Simulation summary

Within r2SCAN+rVV10, the (101) surface of Ba2PdS3 (space group Immm) (ending in Ba over S) is found to have a specific surface energy of 0.82 J/m^2. Within r2SCAN+U, the (001) surface plane of MnVF5 (space group C2/c) (terminated by a half-occupied layer of MnF over F) is found to have a specific surface energy of 0.75 J/m^2. The (010) surface plane of NiPdSi2 (space group Pmc21) (terminated by Pd over Si) was studied in r2SCAN, where its specific surface energy equals 1.89 J/m^2. The (001) surface plane of beta-K2SO4-type Rb2CoCl4 (terminated by Rb over 2 Cl, pattern: 2 of 2 that end so) was studied in r2SCAN+U+rVV10, where its specific surface energy equals 0.18 J/m^2. The (010) surface of C14H28Cu2O20 (space group P-1) (ending in HO (out of H2O) over H (out of H2O) and H) was studied in r2SCAN+rVV10, where its specific surface energy equals 0.29 J/m^2. The (001) surface plane of ZrFe2Si2 (space group I4/mmm) (terminated by a half-occupied layer of Zr over Si) was studied in r2SCAN, where its specific surface energy equals 2.25 J/m^2. The (110) surface plane of La3Sn (space group Pm-3m) (terminated by a half-occupied layer of LaSn over 2 La) was studied in r2SCAN, where its specific surface energy equals 0.90 J/m^2. Within r2SCAN, the (20-1) surface plane of Nb2Se (space group C2/m) (terminated by Se over Nb and Nb) is found to have a specific surface energy of 1.30 J/m^2. The (103) surface plane of YbFe2Ge2 (space group I4/mmm) (terminated by Fe over Ge) was studied in r2SCAN, where its specific surface energy equals 1.14 J/m^2. Within r2SCAN, the (101) surface plane of UGeS (space group P4/nmm) (terminated by S over Ge) is found to have a specific surface energy of 0.99 J/m^2. The (11-1) surface plane of InCrO4F (space group C2/m) (terminated by O (out of CrO) over Cr (out of CrO) and 2 O) was studied in r2SCAN, where its specific surface energy equals 0.37 J/m^2. The (01-11) surface plane of Yb2O2(CN2) (space group P-3m1) (terminated by O over N) was studied in r2SCAN, where its specific surface energy equals 0.79 J/m^2. The (001) surface plane of Y5Al2Sb (space group I4/mcm) (terminated by a half-occupied layer of Sb over 2 Y) was studied in r2SCAN, where its specific surface energy equals 0.81 J/m^2. The (11-3) surface plane of double perovskite Sr2NdBiO6 (terminated by O (out of 3 O) over 2 O (out of 3 O) and O) was studied in r2SCAN, where its specific surface energy equals 1.03 J/m^2. Within r2SCAN, the (10-11) surface plane of MgZn2-type SmRu2 (terminated by a half-occupied layer of Ru over SmRu) is found to have a specific surface energy of 1.87 J/m^2. The (100) surface of Mn2Fe21B6 (space group Fm-3m) (ending in half a plane of Mn over B) was studied in r2SCAN, where its specific surface energy equals 2.61 J/m^2. Within r2SCAN, the (0001) surface plane of Ti2Se3 (space group R-3) (terminated by a half-occupied layer of Ti over 3 Se) is found to have a specific surface energy of 0.63 J/m^2. Within r2SCAN, the (110) surface of Ba2ZnTeO6 (space group Fm-3m) (ending in 2 O over Ba2ZnTeO2) is found to have a specific surface energy of 1.07 J/m^2. Within r2SCAN, the (111) surface plane of MnPt2Cu (space group P4/mmm) (terminated by MnPt2Cu over MnPt2Cu) is found to have a specific surface energy of 1.70 J/m^2. Within r2SCAN, the (001) surface plane of CaAl2Se2S2 (space group Cccm) (terminated by a half-occupied layer of Ca over Se) is found to have a specific surface energy of 0.38 J/m^2. The (001) surface plane of BaAu2SiSe4 (space group I222) (terminated by Au over 2 Se) was studied in r2SCAN+rVV10, where its specific surface energy equals 0.42 J/m^2. Within r2SCAN, the (10-10) surface of 10H-ZnS (space group P63mc) (ending in Zn3S3 over Zn4S4) is found to have a specific surface energy of 0.82 J/m^2. Within r2SCAN, the (001) surface plane of Ta7Mo (space group C2/m) (terminated by a half-occupied layer of Mo over Ta) is found to have a specific surface energy of 2.95 J/m^2. Within r2SCAN+U, the (01-12) surface plane of CoPtF6 (space group R-3) (terminated by F over 2 F) is found to have a specific surface energy of 0.47 J/m^2. The (001) surface of Sr6Ge5N2 (space group Pmmn) (ending in 2 Sr over Ge) was studied in r2SCAN, where its specific surface energy equals 0.76 J/m^2. The (001) surface plane of PtB (space group I4/mmm) (terminated by B over 2 Pt) was studied in r2SCAN, where its specific surface energy equals 1.69 J/m^2. Within r2SCAN, the (101) surface plane of LaMgSi2 (space group I41/amd) (terminated by La over Mg, La and Si) is found to have a specific surface energy of 1.25 J/m^2. Within r2SCAN, the (001) surface plane of Ba3Sn2 (space group P43212) (terminated by Ba over Sn) is found to have a specific surface energy of 0.59 J/m^2. Within r2SCAN, the (0001) surface of SrLaPd4In2 (space group P-6m2) (ending in half a plane of Sr over Pd) is found to have a specific surface energy of 0.87 J/m^2. Within r2SCAN, the (111) surface plane of AuCu3-type ScGa3 (terminated by ScGa3 over ScGa3) is found to have a specific surface energy of 0.84 J/m^2. The (001) surface plane of Nb2P4O15 (space group P21) (terminated by O over 2 O) was studied in r2SCAN, where its specific surface energy equals 1.01 J/m^2. The (0001) surface plane of Ba5Sb3 (space group P63/mcm) (terminated by a half-occupied layer of Ba over Ba3Sb3) was studied in r2SCAN+rVV10, where its specific surface energy equals 0.51 J/m^2.